Formula, Method, d(C–C) at the saddle point for the bond being cleaved [Å], Modulus of the imaginary harmonic frequency of the transition structure on a rigid slab [cm-1], net Bader charge on the adsorbate in the activated complex [e], Zero-point vibrational energy correction to the forward reaction barrier [eV]
bond scission in adsorbed CCHCHC to give 2 CHC* on the Al/Ni-terminated surface of NiAl(110), rev-vdW-DF2, 1.94, 229, -2.61, -0.10
scission of surface-bound CHCHO into surface-bound HCO and CH on Ni(111), rev-vdW-DF2, 1.92, 364, -0.68, -0.07
CH2C(O)CHC(C)O* dissociation into CH2C(O)CHCO* and C* on Ru(10-11), rev-vdW-DF2, 1.94, 455, -1.37, -0.08
scission of surface-bound CHC(C)O into surface-bound CCO and CH on Ir(211), rev-vdW-DF2, 2.20, 342, -0.60, -0.08